formula, functional, intra-adsorbate Cu–P bond length [angstrom], "r_max(C–P), adsorbate-internal bonds [angstrom]"
Cu(CH3C(O)CHC(CH2)O)(P(CH3)3) adsorbed on Cu(111), rev-vdW-DF2, 2.21, 1.84